{"formula": "substitutional nitrogen impurity (N_O) in amorphous InGaZnO4", "case": "charge +1, as N bonded to an O, with O bonded to Ga at 1.92 Å, Zn at 2.08 Å, and N bonded to Ga at 1.88 Å, Zn at 1.89 Å, Zn at 1.99 Å", "xc": "r2SCAN", "remark": "a learned potential made the glass", "d(O–N) [Å]": 1.555, "highest defect-mode frequency in the harmonic, fixed-host approximation [cm⁻¹]": 776, "net Bader charge of that oxygen atom [e]": -0.91, "net Bader charge of that nitrogen atom [e]": -0.92}